SnGe₉ (R3m, #160) by PBEsol → lowest optical phonon at the zone centre (negative if imaginary) 38.22 cm⁻¹
Sr3SSe2 (P-3m1) by PET-MAD-S 1.6 (machine-learned potential) → lowest optical phonon at the zone centre (negative if imaginary) 78.75 cm⁻¹
Ga₃BN₂P₂ (P3m1, #156), same cell size and shape as Al₃BN₂P₂ by PBEsol → lowest optical phonon at the zone centre (negative if imaginary) 64.53 cm⁻¹
SrGa₄O₇ (C2/c, #15) by PBEsol → lowest optical phonon at the zone centre (negative if imaginary) 71.17 cm⁻¹, mean electronic relative permittivity 3.382, long-wavelength refractive index (mean over directions) 1.839